Calculated properties

gas-phase protolysis Ru(CH3)Cp(CO)2 + HI → RuCpI(CO)2 + CH4
functional: transition-state theory with Eckart tunneling on r²SCAN-D4//ωB97X-D3(BJ)
remark: the same calculation in ωB97M-V missed its lab check on rates
log10 of the rate constant in cm³ molecule⁻¹ s⁻¹ (100 °C, high-pressure limit): -21.7
log10 of the rate constant in cm³ molecule⁻¹ s⁻¹ (200 °C, high-pressure limit): -20.0
log10 of the rate constant in cm³ molecule⁻¹ s⁻¹ (300 °C, high-pressure limit): -18.8
log10 of the rate constant in cm³ molecule⁻¹ s⁻¹ (400 °C, high-pressure limit): -18.0

In3AlAs4 [P-43m], H on As's site, an ordered alloy
functional: G0W0@r²SCAN + r²SCAN+rVV10 relaxation energies
remark: spin-orbit coupling matters here, and is left out; not converged with the cell's size; not checked against measurements
transition level above valence band (+2/0): 0.44 eV

beta-Ga2O3 [C2/m], substitutional arsenic impurity at the oxygen site (As_{O}), O site surrounded by 3 Ga atoms averaging 1.87 Å away, m_tot(q = +2) = 1 μB, m_tot(q = +1) = 0 μB, q = +2 not in its ground-state configuration
functional: HISS
remark: one charge is never the lowest (negative U); such values missed their lab check
relaxation energy (charge +2, from the geometry of charge +1): 1.14 eV
Huang Rhys factor (charge +2, from the geometry of charge +1): 34
effective phonon energy (charge +2, along the +2/+1 configuration coordinate): 28 meV
relaxation energy (charge +1, from the geometry of charge +2): 1.38 eV
Huang Rhys factor (charge +1, from the geometry of charge +2): 36
effective phonon energy (charge +1, along the +2/+1 configuration coordinate): 34 meV

AlHI2(ads) → AlI2(ads) + H(ads) on the Cu(111) surface
functional: harmonic transition-state theory on optB88-vdW//rev-vdW-DF2
remark: the same calculation in rev-vdW-DF2 missed its lab check on barriers
log10 of the forward rate constant in s⁻¹ (200 °C): 10.1
log10 of the forward rate constant in s⁻¹ (300 °C): 10.6
log10 of the forward rate constant in s⁻¹ (400 °C): 10.9
log10 of the backward rate constant in s⁻¹ (300 °C, per site at unit coverages): 12.0
log10 of the reaction probability per collision from the gas (300 °C): 0.0

2H-WSe2, substitutional silver impurity at the tungsten site (Ag_{W})
functional: DD-RSH-CAM
highest stable charge: 1 e
lowest stable charge: -2 e

aqueous cleavage of the Si-N bond of Si(NHSiH3)2F-NHSiH3 (a cluster model of silicon nitride) by water (helped by NH4⁺), microsolvated by 3 extra waters, 1 mol/L etchant, associative route
functional: r²SCAN-D4/SMD//B3LYP-D4
remark: this method missed its lab check; ωB97M-V's Si-N barriers are far below those from measured etch rates
Gibbs energy barrier at 25 °C (largest rise from the reactants or any minimum reached first): 61.7 kJ/mol
log10 of the Eyring rate per bond in s⁻¹ (25 °C, 1 mol/L of etchant): 2.0

amorphous indium gallium zinc oxide with an atomic ratio of In:Ga:Zn = 1:3:6, Zn atom (bonded to 5 O; 2.58 Å from the defect) at an O vacancy (charge 0; the missing O was bonded to 1 Ga and 2 Zn; nearest metals Zn at 1.6 Å, Ga at 1.6 Å, Zn at 2.2 Å, Zn at 2.6 Å and Ga at 3.3 Å)
functional: r2SCAN
remark: not checked against measurements; a learned potential made the glass; with the core hole its sign may differ
initial-state Zn 1s binding-energy shift (relative to its element's mean in the defect-free film): -0.30 eV
initial-state Zn 1s binding-energy shift (relative to the same atom without the defect): 0.14 eV

tungstenite (WS2) [P6_3/mmc], substitutional carbon impurity at the sulfur site (C_{S}), Δμi = 0 for all elements, relative to the elemental phases
functional: rev-vdW-DF2 with HSE06 band edges
remark: not checked against measurements
formation energy with Fermi level in mid gap: 3.62 eV
most stable charge with Fermi level in mid gap: -1 e

φ-AgIn2 [I4/mcm], r2SCAN-optimized geometry
functional: PBEsol + Boltzmann transport with a constant relaxation time
remark: the same calculation in r2SCAN missed its lab check on Hall coefficients for a constant mean free path; the mean Hall coefficient's sign depends on the scattering that is assumed
ordinary weak-field Hall coefficient at 295 K (negative if electron-like) (field along a): -0.445 ×10⁻¹⁰ m³/C
ordinary weak-field Hall coefficient at 295 K (negative if electron-like) (field along c): -1.13 ×10⁻¹⁰ m³/C
ordinary weak-field Hall coefficient at 295 K (negative if electron-like) (averaged over directions): -0.672 ×10⁻¹⁰ m³/C

F-terminated α-cristobalite SiO2(101) (4.9 F nm⁻²), etch step (*O)SiF3 + HF(g) + H2O(g) → *OH + H2O(g) + SiF4(g) (HF breaking the last Si-O back bond, with H2O as the proton's relay; once the site has reacted with 2 HF), A_cell = 1.63 nm²
functional: r²SCAN+rVV10
remark: this method missed its lab check on barriers; a higher saddle may lie on the way; the saddle covers only a later part of the step; the saddle covers only part of the step
reverse barrier (from the adsorbed products): 0.65 eV

O-deficient site (V_O) with 2 H added, close to the a-Al2O3/a-InGaZn4O7 interface, distance from interface 1 into the amorphous InGaZn4O7: 1.0 Å
functional: TASK
remark: one site in one model; a metastable level in HSE06; the glass itself may hold the carrier; the same calculation in HSE06 missed its lab check
transition level above valence band of amorphous InGaZn4O7 (+1/0): 0.23 eV

Si, substitutional platinum dopant (Pt_{Si}), ground-state structure at each charge state q
functional: DD-r²SCAN
remark: the spin is unsure
relaxation volume (charge 0): -2.0 Å³
slope of the formation energy with tensile biaxial strain in the (001) plane (charge 0, minimum over orientations): -65 meV/%
slope of the formation energy with tensile biaxial strain in the (001) plane (charge 0, maximum over orientations): 162 meV/%
slope of the formation energy with tensile strain under uniaxial stress along [110] (charge 0, minimum over orientations): -72 meV/%
slope of the formation energy with tensile strain under uniaxial stress along [110] (charge 0, maximum over orientations): 76 meV/%

the gas-phase dissociative electron attachment e⁻ + NbO2F → NbO2⁻ + F
functional: PBE0-D3(BJ)//ωB97X-D3(BJ)
remark: not checked against measurements
thermochemical threshold energy at 0 K: 4.28 eV

amorphous indium gallium zinc oxide with an atomic ratio of In:Ga:Zn = 5:1:3, O atom (neighbours In at 2.07 Å (which has 6 O), Zn at 2.15 Å (5 O), In at 2.23 Å (6 O), In at 2.34 Å (6 O)), pristine, quenched model 2, 1 eV broadening, energies calibrated against the measured ZnO peak
functional: r²SCAN with a full core hole
remark: not checked against measurements; a learned potential made the glass
peak cross-section of the O K-edge absorption (1st of 3 peaks): 0.95 Mb
peak cross-section of the O K-edge absorption (2nd of 3 peaks): 0.66 Mb
peak cross-section of the O K-edge absorption (3rd of 3 peaks): 0.68 Mb

bare TiN(100), reaction [C2H3O2]* + Mo(NtBu)2(NMe2)2 → NMe2* + [C2H3O2]Mo(NtBu)2(NMe2)* (Mo(NtBu)2(NMe2)2 = bis(tert-butylimido)bis(dimethylamido)molybdenum) at a full inhibitor layer of acetic acid (bound by AcOH → C2H3O2* + ½ H2; 5.6 per nm²), less one molecule per cell,, 1.78 nm² cell, gas at 10 Pa
functional: transition-state theory on rev-vdW-DF2//r²SCAN+rVV10
remark: not checked against measurements; other bonds change too; the product can fall back, so it assumes a further step that takes 1 s; with estimated vibrations
log10 of the net rate per site in s⁻¹, ignoring competing reactions (150 °C): -23.8
log10 of the net rate per site in s⁻¹, ignoring competing reactions (250 °C): -20.9
log10 of the net rate per site in s⁻¹, ignoring competing reactions (350 °C): -20.2

amorphous InGaZnO4, O atom (bonded to 2 In and 1 Ga; to 2 In and 2 Ga without the defect; 3.17 Å from the defect) at an O vacancy (charge +2; the missing O was bonded to 1 In, 1 Ga and 1 Zn; nearest metals In at 2.1 Å, Zn at 2.2 Å, Ga at 2.4 Å, Zn at 2.9 Å and Zn at 3.0 Å)
functional: HSE06 on r²SCAN geometries
remark: such values missed their lab check; a learned potential made the glass
quadrupole coupling C_Q of ¹⁷O: -3.02 MHz

Si0.5Ge0.5(100) (2×1) reconstruction with one F on each atom of the dimers, etch step (*Ge)(*Si)SiF2 + F2(g) → (*Si)SiF3 + *GeF (F2 breaking the Si-Ge back bond; once the site has reacted with 1 F2), Si site, starting bond distances to F/F/Si/Ge = 1.59/1.59/2.34/2.38 Å, 1.22 nm² cell
functional: ωB97M-V//r²SCAN+rVV10
remark: not checked against measurements; one random arrangement of the alloy
reaction energy (from the separated reactants to the product): -7.17 eV
reaction energy (from the separated reactants to the product, at the best site found): -7.27 eV

TiSi2 [Fddd], magnesium diffusion by exchange with a vacancy, Si-site substitutional–vacancy pair, vacancy also on the Si site, a shortest and c longest axis
functional: r2SCAN
Bader charge of Mg (at the transition state): 1.53 e
magnetic moment of Mg (at the transition state): 0.0 μB
relaxation volume (at the transition state): 9.6 Å³
shortest Mg-Si distance (at the transition state): 2.60 Å
shortest Mg-Ti distance (at the transition state): 2.66 Å

Ru(0001)-(2×2) with 0.25 ML of O in hcp sites, Hf atom (bonded to 4 Br, and to O and 2 Ru of the surface) of intact adsorbed HfBr4, at a coverage of 0.99/nm²
functional: r²SCAN ΔSCF on r²SCAN+rVV10 geometries
remark: its lab check passed, but had no case like this; partly dissociated, with a bond stretched by over 18%; its calibration, in a metal, may not carry over; a bond of the surface opens; less sure for a transition metal in a compound
core-level Hf 4f7/2 binding energy (from the Fermi level, calibrated to one measured line): 15.81 eV

GaAs, argon interstitial (Ar_{i}), Δμi = 0 for all elements, relative to the elemental phases
functional: HSE06
remark: a lower state may be missing; not checked against measurements
formation energy with Fermi level in mid gap: 4.92 eV
most stable charge with Fermi level in mid gap: 0.00 e
formation energy with Fermi level at valence band top (charge 0): 4.92 eV

[Cu(C4H4O6)(H2O)2]⁻(aq), roughly seesaw, singlet, ligand bound by 2 alcohol OH, protonated at coordinated alcohol O ×2; ligand, in any protonation state: L-tartrate
functional: ωB97M-V/SMD//B3LYP-D4 with no outer waters
intrinsic atomic orbital charge on Cu: 0.73 e
intrinsic atomic orbital charge on the L-tartrate ligand: -1.73 e
mean intrinsic atomic orbital charge per water ligand: 0.00 e
intrinsic atomic orbital charge on the most positive H: 0.427 e

Si–O hydrolysis (cluster: Si(OH)3-OSiF3, model for: SiO2, reagent and solvent: water), pure water, 3 explicit water molecules added, via the associative pathway
functional: r²SCAN-D4/SMD//B3LYP-D4
remark: this method missed its lab check; in ωB97M-V/SMD it lies below a neighboring minimum, so is no barrier from that side
Gibbs energy of the second transition state relative to the separated reactants (H transfer, 25 °C): 34.5 kJ/mol

C [Fd-3m], Fe on C's site, net spin 1 μB at charge +1 and 0 μB at charge 0
functional: DD-r²SCAN + one-dimensional multiphonon theory with HSE06 coupling
remark: other routes probably dominate; depends on where the coupling is taken; such values missed their lab check badly, and real capture can be far faster
direct multiphonon capture cross-section at 300 K (hole capture at charge 0): 4.6e-22 cm²

monoclinic HfO2(010) slab contacted on both sides by TiN(001), Ti atom (bonded to 6 N at 2.07 to 2.17 Å; bonded to the added N; in the electrode's outer plane) at interstitial N (2.1 Å into the monoclinic HfO2(010) from the electrode's outer plane) in a stack
functional: LAK ΔSCF on r²SCAN geometries
remark: atoms' shifts narrowly missed their lab check; one small model of the interface; the stack has a lower, rebuilt form; includes a wider rearrangement of the stack; atoms move off their sites
core-level Ti 2p binding-energy shift (relative to the same atom without the defect): 0.33 eV